formula, symmetry, theory, result
PTeO3F3, #9, r2SCAN meta-GGA, theoretical least direct gap 5.28 eV
BaMgZnAs2, #131, r2SCAN meta-GGA, formation energy -0.98 eV/atom